First-principles data

boron nitride (BN) [P-6m2] by LDA -> elastic stiffness constant C33 31.64 GPa, elastic stiffness constant C44 6.44 GPa